DFT results

DD-RSH-CAM run on ferroelectric TaLiO₃ (space group R3c), Rh incorporated on the Li sublattice (Rh_Li) (remark: less sure for a partly filled d or f shell) finished: ε(+2/+3) − E_v = 1.93 eV, E_c − ε(+2/+3) = 4.61 eV, ε(0/+2) − E_v = 4.39 eV, E_c − ε(0/+2) = 2.15 eV, ε(-2/0) − E_v = 5.74 eV, E_c − ε(-2/0) = 0.80 eV